Calculated properties

## reaction Ru(dmpd)2(g) + H2(g) → Ru(s) + 2 Hdmpd(g), Hdmpd: 2,4-dimethyl-1,3-pentadiene, dmpd: 2,4-dimethylpentadienyl
ωB97M(2) with measured sublimation enthalpies results
remark: the same calculation in ωB97M-V missed its lab check
heat of reaction at 298 K (ΔH): -0.60 eV